We ran PBE0-D3(BJ)//ωB97X-D3(BJ) on the gas-phase dissociative ionization e⁻ + SnH2(OMe)2 → SnH2(OMe) + OCH3⁺ (rearranged) + 2 e⁻ (remark: not checked against measurements) and found that its thermochemical threshold E_th(0 K) is 10.49 eV.
We ran B2GP-PLYP-D3(BJ)//ωB97X-D3(BJ) on CoI(CO)2⁻ formation through loss of neutral CO in DEA to gaseous CoI(CO)3 (remark: not checked against measurements; a ground state's spin is unsure) and found that its thermochemical threshold E_th(0 K) is -0.39 eV.
When the gas-phase dissociative electron attachment e⁻ + W(CO)4(PH3) → W(CO)3(PH3)⁻ + CO is calculated with ωB97M-V//ωB97X-D3(BJ) (remark: not checked against measurements), the thermochemical threshold E_th(0 K) is 0.44 eV.
When the gas-phase dissociative ionization e⁻ + Ti(NH3) → Ti⁺ + NH3 + 2 e⁻ is calculated with ωB97M-V//ωB97X-D3(BJ) (remark: not checked against measurements; unsure, as CCSD(T) disagrees), the thermochemical threshold E_th(0 K) is 7.22 eV.
We ran PBE0-D3(BJ)//ωB97X-D3(BJ) on the gas-phase dissociative electron attachment e⁻ + NiH(dmap) → Ni(dmap) + H⁻ (dmap: 1-dimethylamino-2-propoxo) (remark: not checked against measurements) and found that its thermochemical threshold E_th(0 K) is 2.22 eV.
When the gas-phase ion-pair formation e⁻ + MeOH → CH2OH⁺ + H⁻ + e⁻ (parent molecule: methanol) is calculated with B2GP-PLYP-D3(BJ)//ωB97X-D3(BJ) (remark: not checked against measurements), the thermochemical threshold E_th(0 K) is 10.99 eV.
We ran CCSD(T)//ωB97X-D3(BJ) on the reaction AlCl2Br(g) + e⁻ → AlClBr⁺(g) + Cl⁻(g) + e⁻ (remark: not checked against measurements) and found that its thermochemical threshold E_th(0 K) is 9.09 eV.
When the gas-phase ion-pair formation e⁻ + ZnH(OH) → ZnH⁺ + OH⁻ + e⁻ is calculated with B2GP-PLYP-D3(BJ)//ωB97X-D3(BJ) (remark: not checked against measurements), the thermochemical threshold E_th(0 K) is 10.49 eV.
When the Hf(OH)3⁻ + F dissociation channel of electron attachment to an isolated HfF(OH)3 molecule is calculated with r²SCAN-D4//ωB97X-D3(BJ) (remark: not checked against measurements), the thermochemical threshold E_th(0 K) is 6.55 eV.
We ran ωB97M-V//ωB97X-D3(BJ) on dissociative electron attachment to gas-phase SeH(NH2) yielding H⁻ and Se(NH2) (remark: not checked against measurements) and found that its thermochemical threshold E_th(0 K) is 2.01 eV.
We ran PBE0-D3(BJ)//ωB97X-D3(BJ) on the gas-phase dissociative electron attachment e⁻ + InMe2(NSi2H6) → InMe2⁻ + NSi2H6 (remark: not checked against measurements) and found that its thermochemical threshold E_th(0 K) is 2.40 eV.
We ran B2GP-PLYP-D3(BJ)//ωB97X-D3(BJ) on CF3⁻ formation through loss of neutral OH in DEA to gaseous CF3OH (parent molecule: trifluoromethanol) (remark: not checked against measurements) and found that its thermochemical threshold E_th(0 K) is 3.09 eV.
We ran PBE0-D3(BJ)//ωB97X-D3(BJ) on the gas-phase dissociative electron attachment e⁻ + GeMe2(OMe)2 → GeMe2(OMe)⁻ + OCH3 (remark: not checked against measurements) and found that its thermochemical threshold E_th(0 K) is 2.38 eV.
When the gas-phase dissociative electron attachment e⁻ + ZnMe(OtBu) → Zn(OtBu) + CH3⁻ is calculated with PBE0-D3(BJ)//ωB97X-D3(BJ) (remark: not checked against measurements), the thermochemical threshold E_th(0 K) is 3.20 eV.
When Fe(CO)2⁻ formation through loss of neutral CO in DEA to gaseous Fe(CO)3 is calculated with ωB97M-V//ωB97X-D3(BJ) (remark: not checked against measurements; a ground state's spin is unsure; spin-contaminated), the thermochemical threshold E_th(0 K) is 0.26 eV.
We ran PBE0-D3(BJ)//ωB97X-D3(BJ) on the gas-phase dissociative electron attachment e⁻ + In(CH2Ph)Cl2 → InCl2⁻ + CH2Ph (remark: not checked against measurements) and found that its thermochemical threshold E_th(0 K) is -1.17 eV.
When the gas-phase dissociative electron attachment e⁻ + Mn(O2CH)2 → Mn(O2CH) + O2CH⁻ is calculated with PBE0-D3(BJ)//ωB97X-D3(BJ) (remark: not checked against measurements), the thermochemical threshold E_th(0 K) is 1.36 eV.
We ran PBE0-D3(BJ)//ωB97X-D3(BJ) on the gas-phase dissociative ionization e⁻ + BMe2(NHMe) → BMe(NHMe)⁺ + CH3 + 2 e⁻ (remark: not checked against measurements) and found that its thermochemical threshold E_th(0 K) is 10.22 eV.
We ran r²SCAN-D4//ωB97X-D3(BJ) on the gas-phase dissociative ionization e⁻ + SiHFI2 → SiFI2 + H⁺ + 2 e⁻ (remark: not checked against measurements) and found that its thermochemical threshold E_th(0 K) is 17.12 eV.
When the gas-phase EI fragmentation pathway TeI2 + e⁻ → TeI + I⁺ + 2e⁻ is calculated with ωB97M-V//ωB97X-D3(BJ) (remark: not checked against measurements), the thermochemical threshold E_th(0 K) is 11.71 eV.
When the gas-phase EI fragmentation pathway LaFCl2 + e⁻ → LaCl2 + F⁺ + 2e⁻ is calculated with r²SCAN-D4//ωB97X-D3(BJ) (remark: not checked against measurements), the thermochemical threshold E_th(0 K) is 24.26 eV.
When the GeF3⁻ + I dissociation channel of electron attachment to an isolated GeF3I molecule is calculated with CCSD(T)//ωB97X-D3(BJ) (remark: not checked against measurements), the thermochemical threshold E_th(0 K) is -0.99 eV.
We ran B2GP-PLYP-D3(BJ)//ωB97X-D3(BJ) on the gas-phase ion-pair formation e⁻ + WOF4(NHMe2) → WOF4⁻ + HNMe2⁺ + e⁻ (remark: not checked against measurements) and found that its thermochemical threshold E_th(0 K) is 7.20 eV.
We ran CCSD(T)//ωB97X-D3(BJ) on the gas-phase dissociative ionization e⁻ + AlH2(OMe) → AlH2 + OCH3⁺ (rearranged) + 2 e⁻ (remark: not checked against measurements) and found that its thermochemical threshold E_th(0 K) is 12.16 eV.